First-principles data

| Crystal | Symmetry | System | Functional | Remark | Result |
|---|---|---|---|---|---|
| Cu$_2$SiSe$_3$ | No. 44 | - | LDA | - | density of electronic states g(E) within roughly 0.2 eV on either side of the Fermi level 0.103 states/eV per atom |
| Hf6CO2 | P-31m | - | MACE-MPA-0 (machine-learned potential) | - | mean atomic volume 15.7 Å³ per atom |
| Ga4Al4TeSe7 | P3m1 | - | r2SCAN+D3(BJ)-ATM | - | effective mass of electrons 0.58 m_e |
| Al$_5$P$_2$Sb$_3$ | No. 5 | - | rMGGAC | - | harmonic mean of the directional hole effective masses 0.404 m_e |
| YNbO4 | P2/c | - | SevenNet-l3i5+D3(BJ) (machine-learned potential) | - | G$_H$ 61.62 GPa; VRH Young's modulus 162.4 GPa; Γ-point frequency of the computational cell's topmost phonon branch 781.1 cm^-1; Hill-averaged Poisson ratio 0.318; longitudinal wave speed c$_L$ in a polycrystal 6.487 km/s; polycrystalline transverse sound velocity 3.352 km/s |
| GaB2NSb2 | P3m1 | - | LDA | - | mean atomic volume 15.9 Å³ per atom |
| SnTaBa$_2$O$_6$ | No. 225 | - | LDA | - | mean atomic volume 14.5 Å³ per atom |
| MoVZr$_2$ | No. 166 | - | MACE-MPA-0 (machine-learned potential) | - | G$_H$ 22.43 GPa; VRH Young's modulus 63.51 GPa; elastic tensor component C$_{11}$ 154.0 GPa; elastic tensor component C$_{12}$ 106.0 GPa; elastic tensor component C$_{13}$ 116.7 GPa; elastic tensor component C$_{33}$ 144.5 GPa |
| AlCoTi | No. 107 | -1.5% uniaxial strain along [001], other dimensions held | HSE06 | - | theoretical band-gap energy 0.00 eV |
| Rh$_2$Ta | No. 63 | -1.2% biaxial strain in the (010) plane | r2SCAN | - | mean atomic volume 14.8 Å³ per atom |
| ZnCdMgO$_3$ | No. 8 | - | PET-OMAD-S (machine-learned potential) | - | bulk modulus K 120 GPa |
| GaInSe$_2$I$_2$ | No. 8 | -0.75% biaxial strain in the (010) plane | rVV10 | - | theoretical band-gap energy 0.71 eV |
| tetragonal silicon disulfide | No. 122 | +1.5% uniaxial strain along [110] | r2SCAN | - | mean lateral strain ε$_{lat}$ -0.343 % |
| Al$_4$P$_2$AsSb | No. 38 | +1.5% biaxial strain in the (001) plane, other dimensions held | HSE06 | - | theoretical band-gap energy 1.26 eV |
| LiO$_8$ | No. 5 | -0.8% biaxial strain in the (001) plane | r2SCAN | doubtful | avg. NN distance r$_{NN}$ 1.318 Å; shortest bond length from O to its first coordination sphere 1.206 Å; maximum distance from O to its first-shell neighbors 1.232 Å |
| AlScN$_2$ | No. 123 | at 4.5 GPa | PBEsol | - | softest optical mode frequency at q = 0 (negative if unstable) 211.5 cm^-1 |
| Mo$_2$VTa$_2$ | No. 166 | - | HISS | - | softest optical mode frequency at q = 0 (negative if unstable) 154.6 cm^-1 |
| InMg$_5$ | No. 155 | - | LDA (VWN) | - | density of electronic states g(E) within roughly 0.2 eV on either side of the Fermi level 0.434 states/eV per atom |
| Ge$_2$Si | No. 74 | - | r2SCAN | - | cell length a 3.950 Å; lattice parameter b 11.86 Å; c-axis length 5.589 Å; volumetric mass density 4.399 g/cm³; avg. NN distance r$_{NN}$ 2.393 Å |
| CsRbH2S2 | Pm | +1.5% biaxial strain in the (100) plane, other dimensions held | LAK | - | theoretical band-gap energy 3.39 eV |
| Sb2AsS2 | C2/m | at 3 GPa | SCAN+rVV10 | - | density of electronic states g(E) within roughly 0.2 eV on either side of the Fermi level 0.014 states/eV per atom |
| Ga$_2$InAsSb$_2$ | No. 156 | -1.5% biaxial strain in the (10-10) plane | PBEsol | - | mean atomic volume 28.0 Å³ per atom |
| B4AsP3 | P-43m | - | RPA@r2SCAN | - | formation energy referenced to the F$\bar{4}$3m phases of BP and BAs 17.29 meV per atom |
| Mg$_4$CaSrP$_2$As$_2$ | No. 8 | - | MS1 | - | mean atomic volume 23.6 Å³ per atom |
| CdAg2TiS4 | I-4 | - | HSE06 | - | formation energy from the elements -0.78 eV per atom |
| ZrHf$_2$S$_6$ | No. 8 | -1% uniaxial strain along [100] | HSE06 | - | theoretical band-gap energy 1.83 eV |
| AcSr$_2$NaTe$_2$Se$_2$ | No. 10 | +3% uniaxial strain along [010], other dimensions held | PET-OMat-S (machine-learned potential) | - | strain energy per atom 6.225 meV per atom; stress along the uniaxial loading direction (positive for tension) 1.881 GPa |
| AlIn$_2$ScN$_4$ | No. 38 | - | PET-OMat-S (machine-learned potential) | without LO-TO splitting | ω$_{max}$(Γ) 624 cm^-1 |
| AlInB$_2$P$_4$ | No. 25 | - | HSE06 | - | theoretical band-gap energy 1.07 eV |
| Ni$_2$Nb$_3$Ta | No. 42 | on the lattice of TaW3Ni2 | r2SCAN | - | softest optical mode frequency at q = 0 (negative if unstable) 103.7 cm^-1 |
| Cs3PO2S2 | Imm2 | - | PET-OMat-S (machine-learned potential) | without LO-TO splitting | ω$_{max}$(Γ) 1011 cm^-1 |
| ZnMgO$_2$ | No. 160 | - | PET-OMAD-S (machine-learned potential) | - | mean atomic volume 11.9 Å³ per atom |